According to PBEsol, ZrPdGe [Cmc21] has a DOS near EF (about ±0.4 eV) of 0.296 states/eV per atom.
At the SG4 level, Ca₃Cu₄Ga₄ [No. 121] shows a DOS near EF (about ±0.4 eV) of 0.464 states/eV per atom.